First-principles data

elemental silicon-I, interstitial Ru (Ru_i), charge 0, spin 1, about Td symmetry, nucleus: Si with 4 Si at 2.35 to 2.36 Å, 4.73 Å from the atom with the most spin, mean of 4 alike
functional: r2SCAN on HSE06 geometries
net spin within the atom's Voronoi cell: -0.003 electrons